When gaseous SiHFCl2 (name: dichlorofluorosilane) is calculated with B2GP-PLYP-D3(BJ)//ωB97X-D3(BJ) (remark: not checked against measurements), the anion vertical detachment energy is 2.59 eV.

When gaseous Ru(PH3) (name: (phosphine)ruthenium) is calculated with CCSD(T)//ωB97X-D3(BJ) (remark: not checked against measurements; a ground state's spin is unsure), the anion vertical detachment energy is 0.75 eV.

When gaseous SiF3(NH2) (name: aminotrifluorosilane) is calculated with ωB97M-V//ωB97X-D3(BJ) (remark: not checked against measurements; the ion is at best metastable), the anion vertical detachment energy is 1.62 eV.

When gaseous MoMe2 (name: dimethylmolybdenum) is calculated with r²SCAN-D4//ωB97X-D3(BJ) (remark: not checked against measurements; a ground state's spin is unsure; an electronic state is unsure), the anion vertical detachment energy is 2.09 eV.